First-principles data

* PbMn₂Br₆ (C2/m): r2SCAN+U+rVV10 number of electrons in occupied 6s states per Pb atom 2.0, lead 6s band centre (filled states only, valence band top at zero) -6.55 eV, number of electrons in occupied 6p states per Pb atom 1.4, number of electrons in occupied 3d states per Mn atom 5.2, manganese 3d band centre (filled states only, valence band top at zero) -3.32 eV, number of electrons in occupied 4p states per Br atom 5.5
* Sc₂AsTe (R3m): r2SCAN bulk modulus B0 78 GPa
* Rb2CuF4 (Cmce): HSE06 calculated Eg 4.9 eV
* CoV₃O₈ (Iba2): r2SCAN+U average Bader volume per Co atom 9.1 Å³, average Bader volume per V atom 7.3 Å³, average Bader volume per O atom 14.4 Å³
* Nb₂FeSi₃ (P6₃/mmc): r2SCAN avg. Im ε_inter for λ from 800 to 2500 nm 34
* C13H14N3O4P (C2): r2SCAN+rVV10 average Bader volume per C atom 10.1 Å³, average Bader volume per H atom 4.6 Å³, average Bader volume per P atom 2.8 Å³, average Bader volume per O atom 18.1 Å³, average Bader volume per N atom 14.6 Å³
* Mo₂N (Pbcn): r2SCAN (remark: metallic, and in good metals electrons carry most of the heat) B/G 2.52, vl 7.09 km/s, shear-wave speed cs 3.61 km/s, mean acoustic wave velocity 4.05 km/s, Debye temperature TD 524 K, minimum lattice thermal conductivity κ_min 1.5 W m⁻¹ K⁻¹
* LaRh₄Sn (F-43m): r2SCAN number of electrons in occupied 5d states per La atom 2.4, centroid of the occupied La 5d PDOS (EF = 0) -2.57 eV, number of electrons in occupied 4f states per La atom 0.2, centroid of the occupied La 4f PDOS (EF = 0) -1.68 eV, number of electrons in occupied 4d states per Rh atom 8.3, centroid of the occupied Rh 4d PDOS (EF = 0) -2.20 eV
* CaYAu₂In₄ (Amm2): r2SCAN DOS(EF) 0.24 per eV per atom
* La₃ScO₆ (R-3): r2SCAN shifted to the HSE06 gap threshold energy for direct absorption of 1 per micrometer 5.83 eV, calculated absorption onset energy minus bandgap 0.19 eV, threshold energy for direct absorption of 10 per micrometer 6.01 eV, α_dir(589 nm) 0.00 per μm, ideal PCE at 0.5 μm absorber thickness (direct transitions only) 0.0 %
* HfRh₂Pt₈ (C2/m): r2SCAN Bader partial charge averaged over Hf sites 2.00 e, Bader partial charge averaged over Rh sites 0.22 e, Bader partial charge averaged over Pt sites -0.30 e
* Nb₃RuPt₂ (Pmma): r2SCAN formation energy per atom -0.5 eV/atom
* Y₄GeAs₂Se (P2/m): r2SCAN centroid of the occupied As 4s PDOS (EF = 0) -10.65 eV, number of electrons in occupied 4p states per As atom 4.0, centroid of the occupied As 4p PDOS (EF = 0) -2.54 eV, number of electrons in occupied 4p states per Se atom 4.7, centroid of the occupied Se 4p PDOS (EF = 0) -4.19 eV
* La₃Sn₂ (P4/mbm): r2SCAN calculated Eg (with SOC) 0.00 eV
* MnRhTe₄ (P2/m): r2SCAN+rVV10 number of electrons in occupied 5p states per Te atom 4.2, centroid of the occupied Te 5p PDOS (EF = 0) -3.14 eV
* MgTaCo2 (Fm-3m): r2SCAN abs(m_spin) on Co (SOC) 1.29 Bohr magnetons